trigonal SnO₂ (No. 154) was studied in PBE0, where its theoretical smallest direct gap equals 4.142 eV. In the lab, SnO2 (rutile, P42/mnm) shows a band gap of 3.7 eV (0 K).

Within HSE06@PBE, hexagonal ordered Mo₀.₅W₀.₅Te₂ (No. 187) is found to have a theoretical smallest direct gap of 1.464 eV.

Within PBE0, trigonal ordered WSe₀.₅Te₁.₅ (No. 156) (under uniaxial strain of +2.4% in the [112̄0] direction, other dimensions fixed) is found to have a theoretical smallest direct gap of 1.865 eV.

hexagonal GeSb4Te7 (P-3m1) (+2% biaxial strain in the (0001) plane) was studied in LDA (remark: doubtful: the gap is so narrow that the bands may be crossed or inverted), where its theoretical smallest direct gap equals 0.046 eV.

Within GW (G0W0@PBE), tetragonal CsRbFCl (No. 99) (uniaxial [110] strain of +1.5%) is found to have a theoretical smallest direct gap of 7.632 eV.

Within PBEsol, tetragonal MgSnGe₂O₄ (No. 107) is found to have a theoretical smallest direct gap of 1.530 eV.

Within LDA (VWN), GeSi3O8 (C2/m) (+1% biaxial strain in the (100) plane) is found to have a theoretical smallest direct gap of 3.632 eV.

monoclinic LaLuTa₂S₈ (No. 8) was studied in revPBE, where its theoretical smallest direct gap equals 0.774 eV.

Within PBE+D3(BJ), Sn3S5Se (P3m1) (+0.75% biaxial strain in the (0001) plane) is found to have a theoretical smallest direct gap of 1.171 eV.

Within HSE06@PBE, monoclinic InGa₂Al₃As₆ (No. 6) (under +1.5% shear between [010] and [001]) is found to have a theoretical smallest direct gap of 1.472 eV.

Sc2GeSiO7 (Cm) was studied in PBEsol0, where its theoretical smallest direct gap equals 7.188 eV.

Within GLLB-SC, trigonal Ga₃P₂As (No. 156) (under +1.5% shear between [112̄0] and [0001]) is found to have a theoretical smallest direct gap of 2.122 eV.

TaSbO5 (I4mm) (at 3 GPa) was studied in PBE0@PBE, where its theoretical smallest direct gap equals 4.659 eV.

monoclinic ordered NaO₃I₀.₅Br₀.₅ (No. 8) was studied in HSE06@PBE, where its theoretical smallest direct gap equals 5.392 eV.

Within PBE, monoclinic HfPtS₄ (No. 10) (uniaxial [100] strain of -2%) is found to have a theoretical smallest direct gap of 0.876 eV.

Within GLLB-SC, tetragonal HfZr₂GeO₈ (No. 82) is found to have a theoretical smallest direct gap of 7.313 eV.